According to rev-vdW-DF2//r2SCAN+rVV10, BMe3 adsorbed on Si(100)-(2×1), with one OH and one H on each dimer, and every OH on the same side of the row (associative (non-dissociative) adsorption at 0.85 nm⁻²) (remark: not checked against measurements) has a ΔE_ads (negative means binding) of -0.48 eV. According to ωB97M-V//r2SCAN+rVV10, HfCl4 adsorbed on amorphous SiO2 with 2.1 OSiMe3 and 2.1 OH per nm² (coverage 0.69 per nm², intact) (remark: not checked against measurements; distant slab atoms move, so it may depend on the cell's size; one small patch, and a learned potential made the glass; the surface is metastable, as it has a lower form) has a ΔE_ads (negative means binding) of -1.58 eV.